{"formula": "Nb3TaCN", "sg": "Imm2", "xc": "r2SCAN", "remark": "doubtful", "dimensionless electron–phonon coupling λ_el-ph": 1.599, "300 K electron mean free path [nm]": 0.929}
{"formula": "LaYSi2", "sg": "Amm2", "case": "lattice fixed to that of CaLaSi2", "xc": "r2SCAN", "dimensionless electron–phonon coupling λ_el-ph": 0.364, "300 K electron mean free path [nm]": 4.690}
{"formula": "RuNi2Cu", "sg": "P-6m2", "case": "-2.25% uniaxial strain along [1-100]", "xc": "PBEsol", "dimensionless electron–phonon coupling λ_el-ph": 0.279, "300 K electron mean free path [nm]": 8.034}
{"formula": "MoTa2Ti", "sg": "F-43m", "case": "lattice fixed to that of TiV2Mo", "xc": "PBEsol", "dimensionless electron–phonon coupling λ_el-ph": 0.922, "300 K electron mean free path [nm]": 3.736}
{"formula": "Ag7Cu", "sg": "Fm-3m", "xc": "r2SCAN", "dimensionless electron–phonon coupling λ_el-ph": 0.172, "300 K electron mean free path [nm]": 37.52}
{"formula": "La2AgSi3", "sg": "P-6m2", "xc": "r2SCAN", "remark": "doubtful", "dimensionless electron–phonon coupling λ_el-ph": 1.083}
{"formula": "TiHfCN", "sg": "Pmma", "xc": "r2SCAN", "dimensionless electron–phonon coupling λ_el-ph": 1.122, "300 K electron mean free path [nm]": 2.425}
{"formula": "W4ZrSc", "sg": "F-43m", "xc": "r2SCAN", "dimensionless electron–phonon coupling λ_el-ph": 0.238, "300 K electron mean free path [nm]": 9.252}
{"formula": "β-AuTi3", "xc": "r2SCAN", "dimensionless electron–phonon coupling λ_el-ph": 0.415, "300 K electron mean free path [nm]": 3.363}
{"formula": "AlZn", "sg": "Cm", "xc": "PBEsol", "dimensionless electron–phonon coupling λ_el-ph": 0.458, "300 K electron mean free path [nm]": 15.44}
{"formula": "GaLaAlCa", "sg": "F-43m", "case": "lattice fixed to that of CaMgLaGa", "xc": "PBEsol", "dimensionless electron–phonon coupling λ_el-ph": 0.751, "300 K electron mean free path [nm]": 3.206}
{"formula": "Zr3Ti3C4", "sg": "C2", "xc": "r2SCAN", "dimensionless electron–phonon coupling λ_el-ph": 0.546, "300 K electron mean free path [nm]": 2.414}
{"formula": "rutile-type ruthenia", "case": "(110)-plane biaxial strain: +2%", "xc": "r2SCAN", "dimensionless electron–phonon coupling λ_el-ph": 0.504, "300 K electron mean free path [nm]": 5.548}
{"formula": "B2 CuPd", "sg": "Pm-3m", "xc": "PBEsol", "dimensionless electron–phonon coupling λ_el-ph": 0.115, "300 K electron mean free path [nm]": 26.99}
{"formula": "WTa", "sg": "P21/m", "xc": "PBEsol", "dimensionless electron–phonon coupling λ_el-ph": 0.385, "300 K electron mean free path [nm]": 10.78}
{"formula": "VMoSi4", "sg": "C2/m", "xc": "r2SCAN", "dimensionless electron–phonon coupling λ_el-ph": 0.224, "300 K electron mean free path [nm]": 9.961}
{"formula": "AlRu7", "sg": "Fmm2", "xc": "PBEsol", "dimensionless electron–phonon coupling λ_el-ph": 0.502, "300 K electron mean free path [nm]": 3.357}
{"formula": "L21 Zn2AgAu", "case": "lattice fixed to that of ScAgZn2", "xc": "PBEsol", "dimensionless electron–phonon coupling λ_el-ph": 0.614, "300 K electron mean free path [nm]": 9.573}
{"formula": "GaZnLa", "sg": "Ima2", "case": "lattice fixed to that of LaZnAl", "xc": "r2SCAN", "dimensionless electron–phonon coupling λ_el-ph": 0.284, "300 K electron mean free path [nm]": 7.173}
{"formula": "Sc3S4", "sg": "I4/mmm", "case": "(100)-plane biaxial strain: -0.8%", "xc": "PBEsol", "dimensionless electron–phonon coupling λ_el-ph": 0.244, "300 K electron mean free path [nm]": 10.54}
{"formula": "GaLu3N", "sg": "Pm-3m", "xc": "r2SCAN", "dimensionless electron–phonon coupling λ_el-ph": 0.256, "300 K electron mean free path [nm]": 8.648}
{"formula": "AlGaYLa", "sg": "F-43m", "xc": "r2SCAN", "dimensionless electron–phonon coupling λ_el-ph": 0.296, "300 K electron mean free path [nm]": 9.870}
{"formula": "ScMg3S4", "sg": "Cmmm", "xc": "r2SCAN", "dimensionless electron–phonon coupling λ_el-ph": 0.223, "300 K electron mean free path [nm]": 8.481}
{"formula": "Ni2BaSi", "sg": "Pmmn", "xc": "r2SCAN", "dimensionless electron–phonon coupling λ_el-ph": 0.227, "300 K electron mean free path [nm]": 10.56}
{"formula": "Al2RuW", "sg": "Ama2", "xc": "r2SCAN", "dimensionless electron–phonon coupling λ_el-ph": 0.703, "300 K electron mean free path [nm]": 1.932}
{"formula": "copper", "case": "uniaxial strain ∥ [110]: -1%", "xc": "PBEsol", "dimensionless electron–phonon coupling λ_el-ph": 0.119, "300 K electron mean free path [nm]": 41.16, "measured": "unstrained Cu (Fm-3m): electron–phonon coupling constant 0.13 (tunnelling)"}
{"formula": "fluorite-type nickel disilicide", "xc": "PBEsol", "dimensionless electron–phonon coupling λ_el-ph": 0.269, "300 K electron mean free path [nm]": 13.46}
{"formula": "GaZnPdRu", "sg": "Pmmm", "xc": "r2SCAN", "dimensionless electron–phonon coupling λ_el-ph": 0.153, "300 K electron mean free path [nm]": 20.64}
{"formula": "SrMg3", "sg": "Fm-3m", "xc": "r2SCAN", "dimensionless electron–phonon coupling λ_el-ph": 0.394, "300 K electron mean free path [nm]": 7.786}
{"formula": "Pt2PdGa", "sg": "Fmmm", "xc": "r2SCAN", "dimensionless electron–phonon coupling λ_el-ph": 0.363, "300 K electron mean free path [nm]": 5.981}
{"formula": "GaZnBa", "sg": "Imm2", "case": "lattice fixed to that of SrZnGa", "xc": "PBEsol", "dimensionless electron–phonon coupling λ_el-ph": 1.195, "300 K electron mean free path [nm]": 3.278}
{"formula": "Hf2Ge", "sg": "I4/mcm", "case": "uniaxial ε_[100] = +4.5%, ε_⊥ = 0", "xc": "PBEsol", "dimensionless electron–phonon coupling λ_el-ph": 0.302, "300 K electron mean free path [nm]": 8.164}